Calculated properties

r2SCAN+rVV10, for the best-conducting or the mean polarisation run on La₄IrSe₃ [Cmmm, orthorhombic] (remark: above a zero of ε1 at 1.10 eV that is too damped to count) finished: energy of the lowest plasmon for the best-conducting or the mean polarisation = 11.43 eV
r2SCAN+D4, for the best-conducting or the mean polarisation run on Pt5Ag7 [P-3m1] (remark: above a zero of ε1 at 5.97 eV that is too damped to count) finished: energy of the lowest plasmon for the best-conducting or the mean polarisation = 23.19 eV
r2SCAN, for the best-conducting or the mean polarisation run on Fe₃Co [P4/mmm, tetragonal] (remark: above a zero of ε1 at 2.07 eV that is too damped to count) finished: energy of the lowest plasmon for the best-conducting or the mean polarisation = 7.05 eV
r2SCAN, for the best-conducting or the mean polarisation run on Sc₄GeTe₃ [P2/c, monoclinic] (remark: above a zero of ε1 at 1.14 eV that is too damped to count) finished: energy of the lowest plasmon for the best-conducting or the mean polarisation = 16.41 eV
r2SCAN, for the best-conducting or the mean polarisation run on MnCo₂Ga₃ [P4/mmm, tetragonal] (remark: above a zero of ε1 at 1.60 eV that is too damped to count) finished: energy of the lowest plasmon for the best-conducting or the mean polarisation = 18.21 eV
r2SCAN, for the best-conducting or the mean polarisation run on Nb₈V [I4/mmm, tetragonal] (remark: above a zero of ε1 at 4.11 eV that is too damped to count) finished: energy of the lowest plasmon for the best-conducting or the mean polarisation = 10.64 eV
r2SCAN+rVV10, for the best-conducting or the mean polarisation run on La2Y2O [P4/mmm] (remark: above a zero of ε1 at 6.89 eV that is too damped to count) finished: energy of the lowest plasmon for the best-conducting or the mean polarisation = 9.30 eV
r2SCAN, for the best-conducting or the mean polarisation run on Zr5In4Al [P4/mmm] (remark: above a zero of ε1 at 1.27 eV that is too damped to count) finished: energy of the lowest plasmon for the best-conducting or the mean polarisation = 14.54 eV
r2SCAN, for the best-conducting or the mean polarisation run on BaLa8Co4 [I4/m] (remark: above a zero of ε1 at 0.43 eV that is too damped to count) finished: energy of the lowest plasmon for the best-conducting or the mean polarisation = 9.12 eV
PBEsol, for the best-conducting or the mean polarisation run on Ho₃SnN [Pm-3m, cubic], wavelength: 633, thickness: 10 finished: energy of the lowest plasmon for the best-conducting or the mean polarisation = 0.85 eV
r2SCAN, for the best-conducting or the mean polarisation run on MnPdGe [P-62m, hexagonal] (remark: above a zero of ε1 at 2.45 eV that is too damped to count) finished: energy of the lowest plasmon for the best-conducting or the mean polarisation = 16.12 eV
r2SCAN, for the best-conducting or the mean polarisation run on SmPtGe₂ [Immm, orthorhombic] (remark: above a zero of ε1 at 1.21 eV that is too damped to count) finished: energy of the lowest plasmon for the best-conducting or the mean polarisation = 15.99 eV
r2SCAN, for the best-conducting or the mean polarisation run on orthorhombic perovskite CaVO₃ finished: energy of the lowest plasmon for the best-conducting or the mean polarisation = 1.28 eV
r2SCAN, for the best-conducting or the mean polarisation run on Nb₆GaC₄ [P6₃/mmc, hexagonal] (remark: above a zero of ε1 at 0.75 eV that is too damped to count) finished: energy of the lowest plasmon for the best-conducting or the mean polarisation = 21.87 eV
r2SCAN+rVV10, for the best-conducting or the mean polarisation run on La₂BiTe [R-3m, rhombohedral] finished: energy of the lowest plasmon for the best-conducting or the mean polarisation = 1.16 eV
r2SCAN, for the best-conducting or the mean polarisation run on Y3Ge4 [Cmcm] (remark: above a zero of ε1 at 0.68 eV that is too damped to count) finished: energy of the lowest plasmon for the best-conducting or the mean polarisation = 15.61 eV
r2SCAN+rVV10, for the best-conducting or the mean polarisation run on Pd₂Se [Pnma, orthorhombic] (remark: above a zero of ε1 at 4.83 eV that is too damped to count) finished: energy of the lowest plasmon for the best-conducting or the mean polarisation = 16.52 eV
r2SCAN, for the best-conducting or the mean polarisation run on CrAlB [Cmcm] (remark: above a zero of ε1 at 0.45 eV that is too damped to count) finished: energy of the lowest plasmon for the best-conducting or the mean polarisation = 22.04 eV
r2SCAN, for the best-conducting or the mean polarisation run on Ca₂Pd₃Ge [R-3m, rhombohedral], wavelength: 1240, thickness: 10 (remark: above a zero of ε1 at 0.75 eV that is too damped to count) finished: energy of the lowest plasmon for the best-conducting or the mean polarisation = 10.63 eV
r2SCAN, for the best-conducting or the mean polarisation run on SrGa₂ [P6/mmm, hexagonal] (remark: above a zero of ε1 at 1.33 eV that is too damped to count) finished: energy of the lowest plasmon for the best-conducting or the mean polarisation = 11.76 eV
r2SCAN+rVV10, for the best-conducting or the mean polarisation run on V₃Te₂ [I4/mmm, tetragonal] (remark: above a zero of ε1 at 0.46 eV that is too damped to count) finished: energy of the lowest plasmon for the best-conducting or the mean polarisation = 18.98 eV
r2SCAN, for the best-conducting or the mean polarisation run on C14 ScFe₂ (remark: above a zero of ε1 at 0.45 eV that is too damped to count) finished: energy of the lowest plasmon for the best-conducting or the mean polarisation = 9.03 eV
r2SCAN, for the best-conducting or the mean polarisation run on Zr₅Al₃N [P6₃/mcm, hexagonal] (remark: above a zero of ε1 at 1.12 eV that is too damped to count) finished: energy of the lowest plasmon for the best-conducting or the mean polarisation = 16.05 eV
PBEsol, for the best-conducting or the mean polarisation run on Zr₂SeS₂ [C2/m, monoclinic], wavelength: 555, thickness: 200 (remark: above a zero of ε1 at 1.96 eV that is too damped to count) finished: energy of the lowest plasmon for the best-conducting or the mean polarisation = 19.29 eV